DFT results

crystal  symmetry  case  theory  remark  surface formation energy [J/m2]
Ti-Al compound Ti7Al6  R-3m, no. 166  (01-12) surface  r2SCAN meta-GGA  -  1.78
scandium indium sulfide (ScInS3)  I41/amd, no. 141  (110) surface  r2SCAN meta-GGA  -  0.44
holmium boride (HoB)  Cmcm, no. 63  (010) surface  r²SCAN+rVV10  -  0.96
double perovskite Sr2NiUO6(010)  -  -  r²SCAN+U  -  1.03
Bi2MgO5  Pbca  (021) surface  r2SCAN meta-GGA  -  0.83
thallium hafnium telluride (Tl2HfTe3)  P21/m, no. 11  (001) surface  r2SCAN meta-GGA  -  0.11
calcium niobium nitride (CaNb2N3)  P63/mcm, no. 193  (0001) surface  r2SCAN meta-GGA  -  2.07
bismuth gallium aluminum oxide (Bi2Ga2Al2O9)  Pbam, no. 55  (021) surface  r2SCAN meta-GGA  -  1.14
CaAg2Zn3  P6/mmm  (21-31) surface  r2SCAN meta-GGA  -  1.00
barium iron tungsten oxide (Ba3Fe2WO9)  P63mc, no. 186  (10-10) surface  r²SCAN+U  -  0.96
Zr-Cu-Bi compound Zr5CuBi3  P63/mcm, no. 193  (0001) surface  r²SCAN+rVV10  -  1.53
Ag3GeTe4(110)  I-42m, no. 121  -  r²SCAN+rVV10  -  0.43
L21 Au2MnAl(331)  -  -  r2SCAN meta-GGA  -  1.09
hafnium zirconium germanide (Hf2ZrGe2)  P4/mbm, no. 127  (210) surface  r2SCAN meta-GGA  -  2.08
Na2(O2)Br(101)  C2/c, no. 15  -  r²SCAN+rVV10  -  0.25
Cu4Te5S  Pmmn  (100) surface  r2SCAN meta-GGA  -  0.22
CsSH (cesium hydrosulfide)  I4/m, no. 87  (110) surface  r2SCAN meta-GGA  -  0.16
Ag2CdGeSe4(210)  Pna21, no. 33  -  r2SCAN meta-GGA  -  0.23
Hf3O3N2  Cmcm  (100) surface  r²SCAN+rVV10  -  1.52
Zr-Ga compound Zr4Ga5  I4/mmm, no. 139  (101) surface  r2SCAN meta-GGA  -  1.64
copper indium selenide (CuIn2Se4)  I-4, no. 82  (103) surface  r²SCAN+rVV10  perhaps lowered by a distortion  0.54
lithium magnesium indium telluride (LiMg2InTe4)  I-42m, no. 121  (102) surface  r²SCAN+rVV10  -  0.46
Ga2GeTe  P-4m2  (113) surface  r²SCAN+rVV10  -  0.78
hafnium titanium nitride (HfTi5N4)  C2/m, no. 12  (11-2) surface  r2SCAN meta-GGA  -  1.74
SrAg2GeS4(010)  I222, no. 23  -  r2SCAN meta-GGA  -  0.30
magnesium mercury telluride (MgHgTe2)  I-42d, no. 122  (101) surface  r2SCAN meta-GGA  -  0.34
κ-Zr9Mo4Co(10-10)  -  treated as non-magnetic  r2SCAN meta-GGA  -  2.03
CsAs3O8(0001)  P-3, no. 147  -  r2SCAN meta-GGA  may be polar  1.22
orthorhombic calcium hydride(011)  -  -  r²SCAN+rVV10  -  0.80
WMo  Cmmm  (130) surface  r2SCAN meta-GGA  -  3.57
Mn2Ir  Cmcm  (021) surface  r2SCAN meta-GGA  -  2.05
HfMoN2  P-6m2  (10-11) surface  r2SCAN meta-GGA  -  1.87